Computed values

K₄ZnSb₂ (space group R-3m, #166)
functional: HSE06 hybrid DFT
cell volume per atom: 43.5 Å³ per atom

La₃FeC₃ (space group Cmcm, #63), (1 1 0) slab, film thickness 13.4 Å
functional: r2SCAN meta-GGA
theoretical energy band gap: 0.00 eV

W2Mo4RuIr (space group Pmmm)
functional: DFT (PBEsol)
cell volume per atom: 15.1 Å³ per atom

Na₂SrSnCl₆ (space group R3, #146), neutral Sr-on-Na antisite defect (Sr_Na) (site 1 of 2), 30-atom supercell, referenced to the pure elements
functional: DFT (PBEsol)
E_f: -0.55 eV

Ag₂CdGeSe₃Te (space group Cm, #8), (0 1 0) slab, film thickness 16.8 Å
functional: HSE06 hybrid DFT
ionization potential: 6.09 eV

Ta₃MoSi₂ (space group Fmm2, #42)
functional: BEEF-vdW
density of states N(E) averaged over approximately EF ± 0.4 eV: 0.695 states/eV per atom

Co₃Zn₂Ge₂ (space group R-3m, #166)
functional: HSE06 hybrid DFT
theoretical energy band gap: 0.00 eV

ordered BeHg₀.₅Zn₀.₅Te₂ (space group P3m1, #156), (11-20) slab, film thickness 8.3 Å
functional: PET-MAD-S 1.6 (machine-learned potential)
surface energy per unit area: 0.20 J/m²

La₄PSe₂S (space group I4/mmm, #139)
functional: HSE12s
cell volume per atom: 27.3 Å³ per atom

SnGe₉Si₂ (space group Cm, #8), neutral Sn-on-Si antisite defect (Sn_Si) (site 2 of 2), 36-atom supercell, referenced to the pure elements
functional: DFT-LDA
remark: doubtful: it includes the strain energy of another functional's geometry
E_f: 0.03 eV

PtCu2 (space group I41/amd), (001) surface, 22.3 Å film
functional: optB88-vdW
vacuum work function: 5.28 eV

spinel Ni₂GeO₄
functional: r²SCAN+rVV10
largest local spin magnetic moment μ_spin: 1.679 Bohr magnetons
measured: ordered moment = 2.2 μB (spinel, for Ni, neutron diffraction)

HfTi₄C₂N₃ (space group I4mm, #107), Zr substituting for Hf (Zr_Hf), sublattice concentration 1/5
functional: r²SCAN+SOC
density of states N(E) averaged over approximately EF ± 0.4 eV: 0.312 states/eV per atom

ordered Mg₀.₄Cd₀.₂Zn₀.₄Se (space group I-4m2, #119), (1 0 0) slab, film thickness 8.2 Å
functional: r²SCAN-L
ionization potential: 5.85 eV

ScSi (space group Pnma, #62)
functional: HSE06 hybrid DFT
theoretical energy band gap: 0.00 eV
measured: ScSi (Cmcm): band gap = 0 eV (metallic, no gap)

NbAu (space group Cmme, #67), W substituting for Nb (W_Nb), sublattice concentration 1/16
functional: r2SCAN meta-GGA
density of states N(E) averaged over approximately EF ± 0.4 eV: 0.603 states/eV per atom

Pt₁₁In₅ (space group P2/m, #10), neutral Pt vacancy (V_Pt) (site 3 of 7), 32-atom host supercell
functional: HSE06 hybrid DFT
density of states N(E) averaged over approximately EF ± 0.4 eV: 0.315 states/eV per atom

Zr₄AuN₃ (space group P6₃/mmc, #194), neutral Au vacancy (V_Au), 48-atom supercell, referenced to the pure elements
functional: mBEEF
remark: doubtful: it includes the strain energy of another functional's geometry
E_f: 1.96 eV

Hf₃Fe₂In₃ (space group P31m, #157), Cd substituting for In (Cd_In), sublattice concentration 1/9
functional: TASK
density of states N(E) averaged over approximately EF ± 0.4 eV: 0.671 states/eV per atom

cassiterite (SnO₂), Na substituting for Sn (Na_Sn), 25% Na doping
functional: r2SCAN meta-GGA
total spin moment per cell: 3 Bohr magnetons
largest local spin magnetic moment μ_spin: 0.785 Bohr magnetons

Mo2O2Br3Cl5 (space group P1)
functional: r²SCAN+rVV10
mean nearest-neighbour (NN) separation for chlorine: 2.301 angstrom

ordered Hf₀.₅Zr₀.₅PtS₄ (space group P2/m, #10)
functional: PET-OMat-S+D3(BJ) (machine-learned potential)
cell volume per atom: 19.9 Å³ per atom

CaB₂GeO₆ (space group R-3, #148), Ga substituting for Ge (Ga_Ge), sublattice concentration 1/4
functional: MACE-MPA-0 (machine-learned potential)
energy of substitution: 0.15 eV

Ni₇Ge (space group P-6m2, #187)
functional: HSE06 hybrid DFT
remark: doubtful: the run may have ended in a false, metastable or unconverged electronic or spin state
total spin moment per cell: 8.888 Bohr magnetons

orthorhombic WP, (0 1 0) slab, film thickness 6.5 Å
functional: DFT (PBEsol)
surface energy per unit area: 2.33 J/m²

eldfellite (NaFeS₂O₈), neutral S vacancy (V_S), 36-atom host supercell
functional: DFT-LDA
remark: not the ground state
theoretical largest energy gap near the Fermi level: 0.749 eV
theoretical energy gap between occupied and unoccupied states: 0.749 eV

SrMn₂F₆ (space group P-31m, #162), neutral Li in an interstitial position (Liᵢ), 27-atom host supercell
functional: DFT (PBEsol)
remark: doubtful: the moment doesn't fit the electron count, so bands are partly filled on this k-mesh
theoretical largest energy gap near the Fermi level: 1.504 eV
theoretical energy gap between occupied and unoccupied states: 0.000 eV

Sn₅TeSe₅ (space group P-1, #2), As substituting for Se (As_Se) (site 1 of 3), sublattice concentration 1/15
functional: r²SCAN+D3(BJ)-ATM
energy of substitution: 1.20 eV

In4AlN2As3 (space group P1), neutral As vacancy (site 1 of 3), 30-atom cell
functional: SG4
density of states N(E) averaged over approximately EF ± 0.4 eV: 0.158 states/eV per atom

Mn₆Co₆WGe₅ (space group P-62m, #189), large pair separation
functional: r2SCAN meta-GGA
density of states N(E) averaged over approximately EF ± 0.4 eV: 0.654 states/eV per atom
spin polarization near the Fermi level: -18.06 %
largest local spin magnetic moment μ_spin: 3.155 Bohr magnetons

MgTiRh4Zn2 (space group P4/mmm), neutral Zn vacancy (site 2 of 2), 32-atom cell
functional: rev-vdW-DF2
density of states N(E) averaged over approximately EF ± 0.4 eV: 0.507 states/eV per atom

ordered Mg₁.₅Zn₀.₅In (space group P4/mmm, #123)
functional: LDA (VWN)
density of states N(E) averaged over approximately EF ± 0.4 eV: 0.391 states/eV per atom